Calculations on an O atom (neighbours Ga at 1.89 Å (which has 4 O), In at 2.22 Å (5 O), In at 2.22 Å (6 O), In at 2.27 Å (5 O); 2.71 Å from the defect) at an O vacancy (charge +1; the missing O was bonded to 2 In and 2 Zn; nearest metals Zn at 1.8 Å, In at 2.0 Å, Zn at 2.1 Å, In at 2.4 Å and Ga at 3.4 Å) in a-InGaZnO4 cooled at a rate of 270 × 10¹² K/s with HSE06 on r2SCAN geometries (remark: a learned potential made the glass; it may ionize in a larger cell; this form is never the stable one in HSE06) yield a Ns↑ − Ns↓ in the atom's PAW sphere of 0.008 electrons and an α minus β p-electron population in the atom's PAW sphere of 0.037 electrons.